| Formula | Space group | Method | K0 [GPa] |
|---|---|---|---|
| ScBr2Cl | C2/m | r2SCAN+rVV10 | 21 |
| SnAg3 | I4/mmm, #139 | r2SCAN+rVV10 | 95 |
| Tc2ReMo | P42/mmc, #131 | r2SCAN | 320 |
| NaZnSb (sodium zinc antimonide) | Pbca, #61 | r2SCAN | 44 |
| GaOsTaMg | F-43m, #216 | r2SCAN | 191 |
| AuRa2As | Fm-3m, #225 | r2SCAN+rVV10 | 38 |
| In4RaSe7 | Pmn21, #31 | r2SCAN | 22 |
| Tc7C | R-3, #148 | r2SCAN | 320 |